a-SiO2-coated a-InGaZnO4, model's 2 O atoms bonded to three Ga in the amorphous InGaZnO4 in a stack / PBEsol on HSE06 geometries (remark: atoms' shifts narrowly missed their lab check; one small model of the interface) / mean initial-state O 1s core-level shift (CLS), referenced to the average BE inside the a-InGaZnO4: 0.35 eV / minimum initial-state ΔBE(O 1s) vs. mean line in the a-InGaZnO4 interior: 0.31 eV / maximum initial-state O 1s core-level shift relative to the mean line inside the amorphous InGaZnO4: 0.39 eV
amorphous SiO2 network averaging 1/6 OH group per Si atom (model stoichiometry Si36O75H6), reaction Si-O + H2O → Si-OH + H-O of one molecule with one Si-O bond, for cleavage of one 1.64 Å bond selected for a low transition-state energy, where the attacked Si has 4 O neighbors and the departing O has 2 Si neighbors, with an Si–O–Si angle of 120° / PBE0-D3(BJ) on r2SCAN+rVV10 geometries (remark: barely checked against measurements; the glass is a bond-switching model; probably about 0.2 eV too low, to judge by coupled cluster on molecules) / E(TS) − E(free molecule) − E(empty glass): 0.39 eV / E_TS − E(lowest state of the molecule beside the bond): 0.88 eV
gas-phase dissociative electron attachment e⁻ + ZnEt(NiPr2) → Zn(NiPr2)⁻ + C2H5 / PBE0-D3(BJ)//ωB97X-D3(BJ) (remark: not checked against measurements) / thermodynamic energy threshold E_thr at 0 K: 1.67 eV
gas-phase dissociative ionization e⁻ + SiMeBr3 → SiMeBr2 + Br⁺ + 2 e⁻ / CCSD(T)//ωB97X-D3(BJ) (remark: not checked against measurements) / thermodynamic energy threshold E_thr at 0 K: 15.61 eV
amorphous InGaZnO4 (cooled at 3 K/ps), O atom (neighbours Ga at 1.96 Å (which has 5 O), Zn at 2.00 Å (4 O), In at 2.08 Å (4 O); 2.62 Å from the defect) at an O vacancy holding one H (charge +1; as H on metal; the missing O was bonded to 1 Ga and 2 Zn; nearest metals Ga at 1.5 Å, Zn at 2.0 Å, Zn at 2.6 Å, Ga at 2.9 Å and Ga at 2.9 Å) / HSE06 ΔSCF on r2SCAN geometries (remark: not checked against measurements; a learned potential made the glass; includes a lasting rearrangement of the glass; without the cell's charged background, about 0.2 eV higher per unit of positive charge) / O 1s core-level shift (CLS) from the mean O binding energy in the pristine film: -0.52 eV
gas-phase conversion of TiI4 to Ti(HCOO)I3 via protonolysis by HCOOH with release of HI / PBE0-D3(BJ)//ωB97X-D3(BJ) (remark: the same calculation in ωB97M-V missed its lab check on activation energies; the saddle lies below the separated products) / activation enthalpy at 298 K relative to the separated reactants on the singlet surface: 21.6 kJ mol⁻¹
bare Co(0001), ordered monolayer of the thiol C4H10S (R-SH → RS* + ½ H2, R = butyl), 4.76 molecules per nm², 1 per cell / optB88-vdW on rev-vdW-DF2 geometries (remark: not checked against measurements) / energy change per molecule on reaction of the gas with the uncoated surface (negative if energy is released): -2.03 eV
GeS2 glass, one He atom, guest at the saddle point, in the migration bottleneck of one glass model, centred 2.49 Å from the nearest atom before gas insertion, tightest contact He to S 2.69 Å / r2SCAN+rVV10 (remark: a learned potential made the glass) / QTAIM charge of He: -0.03 e / maximum host-atom displacement: 0.25 Å / strain energy stored in the glass: 0.07 eV
A-La2O3, Zn incorporated on the La sublattice, overall spin moment 1 μB when the defect charge is 0, 0 μB when it is -1 / HISS (remark: the same atoms are lower as another defect; the host also self-traps holes; such barriers missed their lab check, and real ones can be far lower) / Marcus-theory energy barrier to hole capture, initial charge -1: 0.00 eV
natively oxidised tungsten (modelled by amorphous WO3 with 4.1 OH per square nanometre) against amorphous HfO2 with 6.7 OH per square nanometre, initial uptake of MoO2Cl2 after the inhibitor acetylacetone (enol) (100 Pa; a full layer wherever it stays), precursor pressure at the surface 10 Pa / transition-state theory on r2SCAN+rVV10 (no better than guessing on published processes) (remark: this method missed its lab check on sticking probabilities; first steps on ideal surfaces, not a film's selectivity; one patch of a glass that a learned potential made; the limits are for a further step that takes 1 s or no time; this approach missed its lab check on selectivity; uptake on HfO2 is rough; uptake on oxidised W is rough) / lower-bound log₁₀ uptake-rate ratio, oxidised W/HfO2, at 250 °C: 4.7 / lower-bound log₁₀ uptake-rate ratio, oxidised W/HfO2, at 400 °C: 3.7 / upper limit of log10 of the uptake rate on oxidized W over that on HfO2 at 250 °C: 6.5 / upper limit of log10 of the uptake rate on oxidized W over that on HfO2 at 400 °C: 5.2
4H-SiC, Ta in an interstitial position, 4H polytype, charge +1, atom: Ta with 6 C at 2.12 to 2.47 Å and 6 Si at 2.26 to 2.65 Å, part of the defect / PBEsol ΔSCF on r2SCAN geometries (remark: such values missed their lab check, which had only other elements; the frozen core may make Ta's shifts 10 to 20% too large) / Ta 4f core-level binding energy shift relative to substitutional Ta on the Si site in charge state +1: -2.27 eV
gas-phase conversion of SiCl4 to SiCl3I via protonolysis by HI with release of HCl / PBE0-D3(BJ)//ωB97X-D3(BJ) / ΔH_r(T = 298 K): 15.7 kJ mol⁻¹
single gas-phase pair of neutral O and Pb atoms, lowest-energy state found, with respect to the isolated atoms / scalar-relativistic MP2 (remark: not checked against measurements; lacks spin-orbit coupling, which matters here) / V(r = 0.9 Å): 126.7 eV / V(r = 1 Å): 79.01 eV / V(r = 1.1 Å): 47.87 eV / V(r = 1.2 Å): 27.09 eV / V(r = 1.3 Å): 13.75 eV / V(r = 1.4 Å): 5.340 eV
W(110) with adsorbed CH3 and no other surface species or termination layer, molecularly adsorbed at 0.88 per nm² / RPBE (remark: the same calculation in r2SCAN+rVV10 missed its lab check) / E_ad (negative values indicate attraction to the surface): -2.12 eV
ScSi in Cmcm, orthorhombic, Si self-interstitial / DFT (PBEsol) (remark: the same calculation in r2SCAN missed its lab check on diffusion in compounds; a lower path may exist) / b-axis migration barrier: 2.02 eV / Q_b (formation plus migration), stoichiometric composition at 300 °C: 4.97 eV
m-HfO2, C incorporated on the O sublattice, 4-fold Hf-coordinated O site, mean distance 2.20 Å, total magnetic moment 1 μB for q = +1 and 0 μB for q = 0, metastable configuration for q = +1 / HSE06 hybrid DFT (remark: one charge is never the lowest (negative U)) / ε(+/0) − E_v: 2.84 eV / E_c − ε(+/0): 2.88 eV
HfO2:(Sc,W) in the polar Pca2₁ phase, on 6.25% and 3.12% of cation sites respectively, zero stress, one Hf29Sc2WO64 special quasirandom structure (SQS) / r2SCAN+rVV10 / mean Sc charge state from Bader partitioning, positive for electron loss: 2.14 e / mean Hf charge state from Bader partitioning, positive for electron loss: 2.73 e / mean W charge state from Bader partitioning, positive for electron loss: 3.14 e / mean O charge state from Bader partitioning, positive for electron loss: -1.35 e
gas-phase ion-pair formation e⁻ + ZnEt(OEt) → Zn(OEt)⁻ + C2H5⁺ + e⁻ / B2GP-PLYP-D3(BJ)//ωB97X-D3(BJ) (remark: not checked against measurements) / thermodynamic energy threshold E_thr at 0 K: 9.34 eV
gaseous MoCl(NMe2)⁻, sextet, anion of: chloro(dimethylamido)molybdenum / B2GP-PLYP-D3(BJ)//ωB97X-D3(BJ) (remark: a ground state's spin is unsure) / electronic energy of the quartet relative to the sextet: 0.10 eV
bare Ru(0001), reaction Hf(NMe2)4 → C8H23HfN4* + H* (by C-H scission; Hf(NMe2)4 = tetrakis(dimethylamido)hafnium) at a full inhibitor layer of methoxytrimethylsilane (bound by SiMe3(OMe) → SiC4H11O* + ½ H2; 2.5 per nm²), less one molecule per cell,, 1.57 nm² cell / optB88-vdW//r2SCAN+rVV10 (remark: not checked against measurements; no path to this product was searched; the inhibitors move aside, over an unknown barrier) / energy change of reaction from isolated reactants to adsorbed products: -1.52 eV
interstitial O at the coincidence interface of Si-terminated CoSi2(111) with Ta-terminated WC-type TaN(0001), one solute atom per 0.86 nm², matched at 7:12 surface cells, rotated by 10.9°, TaN strained by -2.2% and -2.2% / r2SCAN meta-GGA (remark: not checked against measurements; an idealized interface, with no sites tried inside the TaN; the conductor would break within itself first) / ΔE_FS of an interstitial solute, bulk CoSi2 site to CoSi2 fracture surface (negative if bound): -1.56 eV
P-doped amorphous SiO2 (PSG) with eight Si atoms for every P atom (simulation cell Si32P4O74), reaction P=O + NH3 → P(NH2)-OH of one molecule with one P=O bond, for a typical P=O bond of 1.46 Å, d(P–O) = 1.46, 1.55, 1.57, 1.57 Å at the attacked P, doubly bonded O coordinated to 1 P / r2SCAN+rVV10 (remark: barely checked against measurements; the glass is a bond-switching model; probably about 0.2 eV too low, to judge by coupled cluster on molecules) / E(TS) − E(free molecule) − E(empty glass): 1.43 eV
zircon-type ZrSiO4, Er incorporated on the Zr sublattice, dopant-favourable growth limit, (Δμ_Er, Δμ_Zr) = (-8.44, -9.29) eV with respect to the elements / r2SCAN with HSE06 band edges + a polaron self-interaction correction (remark: the guest's 4f shell is frozen; not checked against measurements) / energy of formation for net charge 0 with the electron chemical potential at the VBM: 2.07 eV
SiCl adsorbed on Ru/Si-terminated CsCl-type RuSi(110) / rev-vdW-DF2 / shortest adsorbate-to-substrate Si–Ru bond distance: 2.30 Å / nearest-neighbour distance from adsorbate Si to surface Si: 2.78 Å / Si–Cl bond length in the adsorbate: 2.06 Å
freestanding single-vacancy graphene (one C removed) with one H atom on it / r2SCAN+rVV10 (remark: barely checked against measurements) / energy required to remove the atom from its most stable site to the free-atom state: 4.23 eV / energy relative to ½ H2 (at its deepest site): -1.91 eV / energy relative to an adatom on the pristine sheet (at its deepest site): -3.38 eV
amorphous In-Ga-O with In:Ga = 2:1, Ga atom (bonded to 4 O; 3.96 Å from the defect) at an O vacancy holding one H (charge +1; as H on metal; the missing O was bonded to 3 In and 1 Ga; nearest metals In at 2.1 Å, Ga at 2.1 Å, In at 2.4 Å, In at 2.6 Å and In at 3.3 Å) / HSE06 on r2SCAN geometries (remark: such values missed their lab check; a learned potential made the glass; the sign means little, as η is near 1) / gallium-71 quadrupolar coupling C_Q: -12.0 MHz
EtCOOH adsorbed on bare monoclinic WO3(001), molecularly adsorbed at 0.92 per nm² / rev-vdW-DF2//r2SCAN+rVV10 / E_ad (negative values indicate attraction to the surface): -1.29 eV
gas-phase ion-pair formation e⁻ + BCl3(PMe3) → BCl3⁻ + PMe3⁺ + e⁻ / r2SCAN-D4//ωB97X-D3(BJ) (remark: not checked against measurements) / thermodynamic energy threshold E_thr at 0 K: 8.16 eV
MoOI2* → MoOI* + I* on Mo(111) / optB88-vdW//rev-vdW-DF2 (remark: this method puts whole depositions too far uphill; a bond is so stretched that an adsorbate may be little more than its pieces) / reaction energy with each species adsorbed separately: -0.20 eV
amorphous In-Ga-Zn-O (In:Ga:Zn = 5:1:3), O atom (bonded to 4 In; to 3 In and 1 Zn without the defect; 3.42 Å from the defect) at interstitial H (charge -1; as a hydroxyl; nearest metals Ga at 2.4 Å, In at 2.4 Å, In at 2.7 Å, Ga at 2.9 Å and In at 2.9 Å) / r2SCAN meta-GGA (remark: such values missed their lab check; a learned potential made the glass; the structure isn't a minimum in HSE06; metals trap two of the electrons, and in HSE06 such forms are almost never as stable as charge +1; includes a lasting rearrangement of the glass) / ¹⁷O QCC (C_Q): -2.03 MHz / electric field gradient asymmetry parameter: 0.81
slab model of the antipolar orthorhombic Pbca ZrO2 (100) surface (free-standing, 3 cation layers), Miller indices referred to a 10.1 × 5.3 × 5.1 Å cell, clean surface / one-shot HSE06 on r2SCAN+rVV10 orbitals and geometries (remark: not checked against measurements; it may have no barrier to the lower form; only metastable) / E_surf (mean of both faces): 2.03 J m⁻² / E − E(bulk monoclinic P21/c): 1184.5 meV per cation
amorphous Ga2O3 containing an H_i defect, charge -1, H bonded to an O whose Ga neighbours lie at 1.89 and 1.96 Å, next O at 1.76 Å from the H / r2SCAN meta-GGA (remark: a learned potential made the glass; this method's wavenumbers just missed their lab check) / O-H stretching frequency in the harmonic approximation: 3410 cm-1 / O-H bond length: 0.980 Å / Bader charge of the hydrogen atom: 0.61 e